First-principles data

With ωB97M-V//ωB97X-D3(BJ), we obtain for gaseous Sb(SH)3 (name: tris(sulfanyl)antimony) a Sb 5p AO contribution to the excess-electron MO (optimized anion) of 68 %, a S 3p AO contribution to the excess-electron MO (optimized anion) of 30 % and a r_rms of the extra electron's orbital in the relaxed anion of 2.2 Å.
With ωB97M-V//ωB97X-D3(BJ), we obtain for gaseous SbFBr2 (name: dibromofluoroantimony) a Sb 5p AO contribution to the excess-electron MO (optimized anion) of 76 %, a Br 4p AO contribution to the excess-electron MO (optimized anion) of 17 %, a F 2p AO contribution to the excess-electron MO (optimized anion) of 4 % and a r_rms of the extra electron's orbital in the relaxed anion of 2.0 Å.
Calculations on gaseous Sb(SiMe3) (name: (trimethylsilyl)antimony) with ωB97M-V//ωB97X-D3(BJ) yield a Sb 5p AO contribution to the excess-electron MO (optimized anion) of 91 % and a r_rms of the extra electron's orbital in the relaxed anion of 2.0 Å.
Calculations on gaseous SbH (name: antimony monohydride) with ωB97M-V//ωB97X-D3(BJ) yield a Sb 5p AO contribution to the excess-electron MO (optimized anion) of 99 % and a r_rms of the extra electron's orbital in the relaxed anion of 2.0 Å.
With ωB97M-V//ωB97X-D3(BJ), we obtain for gaseous Sb(NMe2)2 (name: bis(dimethylamido)antimony) a Sb 5p AO contribution to the excess-electron MO (optimized anion) of 96 % and a r_rms of the extra electron's orbital in the relaxed anion of 2.0 Å.